DFT results

| compound | space group | system | theory | remark | result |
|---|---|---|---|---|---|
| an adlayer of atomic Ir on Ir(211) | - | 1.09 nm² cell | RPBE//rev-vdW-DF2 | not checked against measurements; lies above a mixture of thinner and denser layers in rev-vdW-DF2 | E_f per adsorbate at 3.7 nm⁻² (average, referenced to bulk Ir) 0.15 eV; E_f per adsorbate at 9.1 nm⁻² (average, referenced to bulk Ir) 0.08 eV; E_f per adsorbate at 12.8 nm⁻² (average, referenced to bulk Ir) 0.07 eV; E_f per adsorbate at 14.6 nm⁻² (average, referenced to bulk Ir) 0.06 eV |
| SiO2(101) (α-cristobalite) with a surface hydroxyl density of 4.9 nm⁻² in the form of single silanols | - | etch step (*O)3SiF + HF(g) + H2O(g) → (*O)2SiF2 + *OH + H2O(g) (HF breaking the Si-O back bond, with H2O as the proton's relay), periodic surface cell, 1.63 nm² in area | RPBE//r²SCAN+rVV10 | not checked against measurements; a better way to the gas may need less | desorption energy of the product molecule 0.15 eV |
| Sn_In near the a-HfO2/a-In2O3 interface | - | 3.0 angstroms inside the In2O3 (amorphous) from interface 1 | TASK | one site in one model; shallow levels aren't counted; includes a wider rearrangement of the stack | stable charge state at the a-In2O3 VBM 3 e; q at EF = E_CBM of amorphous In2O3 1 e |
| one Sb atom on free-standing monolayer 1H-MoS2 with Nb in place of one Mo | - | - | r²SCAN+rVV10 | this method missed its lab check | binding energy at the most stable site, relative to the free atom (positive = bound) 1.39 eV; ETS (through-sheet penetration, free atom = 0) 5.32 eV; energy at the most stable site relative to bulk Sb 1.40 eV; energy relative to bulk Sb at the transition state for passing through 8.11 eV; energy change from an adatom on the pristine sheet to the most stable site -1.11 eV; energy difference between the penetration transition state and an adatom on the pristine sheet, positive if the transition state is higher 5.60 eV |
| low-density a-InGaZnO4 (ρ = 5.53 g/cm³) | - | In atom (neighbours O at 2.05, 2.11, 2.16, 2.20, 2.23 and 2.37 Å; nearest metal Zn at 2.97 Å), sample 7, generated by quenching, no defect introduced | HSE06 ΔSCF on r²SCAN geometries | not checked against measurements; a learned potential made the glass | ΔEB(In 3d) with respect to the pristine-film In average -0.09 eV |
| H-saturated Si(100)-2×1 (two H per dimer, one on each Si) | - | band of the Si-H stretch of SiH bonded to three Si (5 modes per cell) at the reacting site before the step Si-H* + MoCl5 → Si-MoCl4* + HCl, computational cell 1.2 nm² in area | rev-vdW-DF2 | - | average length of the bonds undergoing the stretching vibration 1.505 angstrom |
| a-ZrO2 | - | reaction Zr-O + H2O → Zr-OH + H-O of one molecule with one Zr-O bond, for one representative 2.05 Å Zr–O bond, attacked Zr coordinated by 7 O, leaving O by 3 Zr, at 98° and 140° to the breaking bond | transition-state theory on r²SCAN+rVV10 | not checked against measurements; a learned potential made the glass; other bonds change too; the search is unsure in glasses with a metal; the attacked bond doesn't fully break; no tunnelling or back reaction | log10 of the reaction rate constant k in s⁻¹ at 400 °C, starting from the molecular precursor state beside the bond 12.4; log₁₀ of the pseudo-first-order rate constant per bond in s⁻¹, in equilibrium with gas at 1 bar and 400 °C -8.0; log10 of the reaction rate constant k in s⁻¹ at 900 °C, starting from the molecular precursor state beside the bond 12.8; log₁₀ of the pseudo-first-order rate constant per bond in s⁻¹, in equilibrium with gas at 1 bar and 900 °C -2.8 |
| aqueous-phase ligand exchange [In(NO3)(H2O)5]²⁺ + NO3⁻ → [In(NO3)2(H2O)4]⁺ + H2O | - | ligand, in any protonation state: nitrate | ωB97M-V/C-PCM//B3LYP-D4 with no outer waters | the same calculation in ωB97M-V/SMD missed its lab check | log K for binding at 25 °C 5.1 |
| MoCl5 adsorbed on the clean α-Al2O3(0001) surface | - | non-dissociative adsorption, θ = 0.73 nm⁻² | HSE06-D3//r²SCAN+rVV10 | not checked against measurements; partly dissociated, with a bond stretched by over 18%; at best metastable, as a reacted form is lower in r2SCAN+rVV10; a bond of the surface opens | adsorption energy, defined as E(adsorbate/surface) − E(surface) − E(free adsorbate) -3.32 eV |
| rutile TiO2 | - | Mn substituting for Ti | DD-RSH-CAM | less sure for a partly filled d or f shell; a lower state may be missing; this method missed its lab check | ε(3+/2+) − Ev 0.67 eV; Ec − ε(3+/2+) 3.42 eV |
| dissociative ionization of gaseous AsH2(CF3) to AsH2⁺ + CF3 + 2e⁻ by electron impact | - | - | r²SCAN-D4//ωB97X-D3(BJ) | not checked against measurements | thermochemical reaction threshold ΔE(0 K) 12.19 eV |
| adlayer of Cp on Ni-terminated δ-Ni2Si(100) (axes b < a < c) | - | slab area 1.57 × 10⁻¹⁴ cm² per cell | rev-vdW-DF2 | - | work function at a coverage of 0.6 per nm² 4.49 eV; average QTAIM (Bader) charge per adsorbate at 0.6 nm⁻² -0.29 e; work function at a coverage of 1.3 per nm² 4.33 eV; average QTAIM (Bader) charge per adsorbate at 1.3 nm⁻² -0.28 e; work function at a coverage of 1.9 per nm² 4.12 eV; average QTAIM (Bader) charge per adsorbate at 1.9 nm⁻² -0.30 e |
| β-Si3N4 | P63/m, #176 | interstitial C, charge +2, Cs symmetry, local vibrational mode: the highest of 2, an asymmetric N-C-N stretch | r²SCAN | the structure may be metastable in r2SCAN | harmonic vibrational wavenumber 1260 cm⁻¹; vibrational frequency in the harmonic approximation with the defect's C labelled as ¹³C rather than ¹²C 1233 cm⁻¹ |
| gas-phase dissociation AlF3(NHMe2)⁺ (in loosely held pieces) → AlF3 + HNMe2⁺ | - | - | ωB97M-V//ωB97X-D3(BJ) | not checked against measurements | energy of dissociation at 0 K 0.41 eV |
| 8-formula-unit perovskite SrHfO3 cell containing 1 N and 1 F in place of O atoms | - | most stable configuration found, fully relaxed, P1 symmetry, pseudocubic a ≤ b ≤ c | GGA-PBEsol | not checked against measurements | a-axis length 4.060 angstrom; b lattice parameter 4.067 angstrom; c-axis length 4.109 angstrom; volume per formula unit 67.86 Å³; average cation–anion–cation bond angle between linked octahedra 156.2 degrees; largest absolute difference between a cell angle and 90° 0.4 degrees |
| reaction CO2* → CO* + O* on Ru(0001) precovered with 9.8 CO per nm² | - | slab area 1.02 × 10⁻¹⁴ cm² per cell | harmonic transition-state theory on RPBE//rev-vdW-DF2 | the barrier may be too high, as the path starts above the reactants' lowest state; any barrier to entering the layer is left out | log10 of the reactive sticking probability at 300 °C, assuming no blocking by the layer -16.3 |